Computed values

## monoclinic Al$_3$GaN$_3$P (Cm, #8), +1.5% biaxial strain in the (010) plane
r²SCAN results
atomic volume: 13.1 Å3/atom